L10 FeNi (P4/mmm) by PBE → ρ0λ averaged over transport directions 7.212 10⁻¹⁶ Ω m², basal-plane ρλ 6.857 10⁻¹⁶ Ω m², ρλ product along [001] 8.047 10⁻¹⁶ Ω m²